First-principles data

crystal  case  functional  remark  infrared intensity (per cell, field normal to the surface) [km/mol]
alpha-cristobalite SiO2 (101) surface carrying 4.9 × 10¹⁴ single silanols/cm²  band of the O-C stretch of CH3 bonded to O (the higher in wavenumber of 2 such; one mode per cell) at the reacting site after the step O-Hf(OMe)3* → O-HfH(OMe)2* + H2C=O (earlier: Hf(OMe)4 monomer binds at O-H and loses OMe as MeOH), 1.6 nm² cell  r²SCAN+rVV10  not checked against measurements; the product may have lower forms  1.6